Calculations on monoclinic KAuS2 in C2/m (gap: HSE06, wavelength: 450, thickness: 500) with r2SCAN+rVV10 with independent particles and HSE06's gap yield a spread of the onset of absorption between polarisations of 2.34 eV, an absorption coefficient at 450 nm of 1.63 per μm, a limiting solar efficiency of a film 500 nm thick of 6.7 % and an electronic permittivity by independent particles of 5.75.
Calculations on tetragonal UOCl4 in I4/m with r2SCAN+D4 with independent particles and HSE06's gap yield a spread of the onset of absorption between polarisations of 0.23 eV.
With r2SCAN with independent particles and r2SCAN's gap, we obtain for tetragonal RaTeI in P4bm (gap: own, wavelength: 589, thickness: 500) a spread of the onset of absorption between polarisations of 1.69 eV, an absorption coefficient at 589 nm of 14.01 per μm, a limiting solar efficiency of a film 500 nm thick of 31.2 % and an electronic permittivity by independent particles of 7.57.
With r2SCAN with independent particles and HSE06's gap, we obtain for monoclinic NbSe2Cl2 in C2/m (gap: HSE06, wavelength: 589, thickness: 500) a spread of the onset of absorption between polarisations of 0.79 eV, an absorption coefficient at 589 nm of 1.18 per μm, a limiting solar efficiency of a film 500 nm thick of 18.7 % and an electronic permittivity by independent particles of 6.21.
With r2SCAN+rVV10 with independent particles and G0W0's gap, we obtain for orthorhombic KBa3SnSb in Pmc21 (gap: G0W0, wavelength: 1064, thickness: 500) a spread of the onset of absorption between polarisations of 0.44 eV, an absorption coefficient at 1064 nm of 3.62 per μm, a limiting solar efficiency of a film 500 nm thick of 22.5 % and an electronic permittivity by independent particles of 10.69.
Calculations on monoclinic Mg6Al6As8S15 in P2/m (gap: HSE06, wavelength: 589, thickness: 500) with r2SCAN+rVV10 with independent particles and HSE06's gap yield a spread of the onset of absorption between polarisations of 1.02 eV, an absorption coefficient at 589 nm of 4.07 per μm, a limiting solar efficiency of a film 500 nm thick of 30.6 % and an electronic permittivity by independent particles of 6.73.
Calculations on rhombohedral LiGeBr3 in R-3 (gap: G0W0, wavelength: 589, thickness: 500) with r2SCAN+rVV10 with independent particles and G0W0's gap yield a spread of the onset of absorption between polarisations of 0.27 eV, an absorption coefficient at 589 nm of 0.00 per μm, a limiting solar efficiency of a film 500 nm thick of 0.0 %, an electronic permittivity by independent particles of 4.43 and a Abbe number of 20.5.
With r2SCAN with independent particles and HSE06's gap, we obtain for TaOI2 in C2/m a spread of the onset of absorption between polarisations of 0.23 eV.
Calculations on orthorhombic BaSn2Te2S in Imm2 (gap: HSE06, wavelength: 589, thickness: 500) with r2SCAN with independent particles and HSE06's gap yield a spread of the onset of absorption between polarisations of 0.57 eV, an absorption coefficient at 589 nm of 61.15 per μm, a limiting solar efficiency of a film 500 nm thick of 23.1 % and an electronic permittivity by independent particles of 16.73.
Calculations on Ag2WO4 in P1 (gap: HSE06, wavelength: 589, thickness: 500) with r2SCAN with independent particles and HSE06's gap yield a spread of the onset of absorption between polarisations of 0.16 eV, an absorption coefficient at 589 nm of 0.00 per μm, a limiting solar efficiency of a film 500 nm thick of 0.7 %, an electronic permittivity by independent particles of 4.68 and a Abbe number of 18.2.
With r2SCAN+rVV10 with independent particles and HSE06's gap, we obtain for orthorhombic Li2GeTe2 in Pmn21 (gap: HSE06, wavelength: 1550, thickness: 500) a spread of the onset of absorption between polarisations of 0.33 eV, an absorption coefficient at 1550 nm of 0.00 per μm, a limiting solar efficiency of a film 500 nm thick of 31.1 % and an electronic permittivity by independent particles of 15.14.
Calculations on triclinic SiP2OF2 in P1 (gap: HSE06, wavelength: 589, thickness: 500) with r2SCAN+rVV10 with independent particles and HSE06's gap yield a spread of the onset of absorption between polarisations of 2.04 eV, an absorption coefficient at 589 nm of 5.09 per μm, a limiting solar efficiency of a film 500 nm thick of 31.2 % and an electronic permittivity by independent particles of 4.82.